DFT results

Na₂WO₄ (disodium tungstate) (space group Fd-3m, No. 227) by BEEF-vdW, with its ensemble's spread => formation energy from the elements -2.23 eV/atom [measured: formation enthalpy = -370.2 kcal/mol (298 K)]
B20 RuGe by revTPSS => formation energy from the elements -0.38 eV/atom
rock-salt europium(II) telluride by vdW-DF3-opt2 => formation energy from the elements -1.72 eV/atom [measured: formation enthalpy = -389.9 kJ/mol, or -2.021 eV/atom]
CdEuGeSe₄ (space group Ama2, No. 40) by PBE0 => formation energy from the elements -1.03 eV/atom
MoI₂ (molybdenum diiodide) (space group Cmce, No. 64) by DFT-HSE06 (remark: it relaxed far from the starting structure) => formation energy from the elements -0.51 eV/atom [measured: formation enthalpy = -105 kJ/mol]
CaMgSi (space group Pnma) by r²SCAN+D3 => formation energy from the elements -0.53 eV/atom
K4Nb2S11 (space group Pca21) by HSEsol => formation energy from the elements -1.03 eV/atom
B11 AgZr by DFT-PBEsol => formation energy from the elements -0.16 eV/atom